Calculated properties

A neutral native Zr interstitial in Zr₃HfO₈ (P4̄2m, No. 111) (24-atom cell, from the pure elements) was studied in DFT (PBE) (remark: doubtful: it includes the strain energy of another functional's geometry), where its defect formation enthalpy ΔH_f equals 4.01 eV.
Within DFT (PBE), a neutral Si vacancy defect (site 3 of 6) in SiGe (P3m1, No. 156) (36-atom cell, Si-rich) (remark: doubtful: it includes the strain energy of another functional's geometry) is found to have a defect formation enthalpy ΔH_f of 2.23 eV.
A neutral Au antisite on the Y site in B2 AuY (Pm3̄m, No. 221) (32-atom cell, Au-rich) was studied in DFT (PBEsol), where its defect formation enthalpy ΔH_f equals -0.94 eV.
A neutral Al vacancy defect in B20 AlPt (P2₁3, No. 198) (32-atom cell, Pt-rich) was studied in PET-MAD-S 1.6 (machine-learned potential), where its defect formation enthalpy ΔH_f equals 0.47 eV.